First-principles data

| Crystal | Symmetry | System | Functional | Result | experiment |
|---|---|---|---|---|---|
| ordered Mg0.4Zn0.6O | R-3m | -1% uniaxial strain along [11-20] | PBE | calculated VBM–CBM gap 1.62 eV | Mg0.4Zn0.6O (alloy, wurtzite, P63mc): optical gap = 4.35 eV (film, 298 K, direct-gap plot, excitonic edge, barrier layer, optical transmittance) |
| Pb4Cr2O7 | Cmce | - | r2SCAN | highest spin moment of any atom 2.810 μ_B | - |